First-principles data

r2SCAN on r2SCAN+rVV10 geometries predicts that a surface Cu atom (bonded to 9 Cu, and to F of the adsorbate; level with the adsorbate-free surface's top heavy atom; one of 3 alike) beside intact adsorbed MoF6 on bare Cu(111) (coverage 1.14 per nm²) has a ground-state Bader charge of Cu of 0.17 e and a net Bader charge of the core-ionized copper atom, core-hole charge included of 0.67 e.